Calculated properties

| formula | symmetry | system | functional | Bader charge of B (ground state) [e] |
|---|---|---|---|---|
| BN | F-43m | C on N's site, charge +1, atom: B with 3 N at 1.51 Å and 1 C at 1.85 Å, 1.8 Å from the defect | r2SCAN | 2.06 |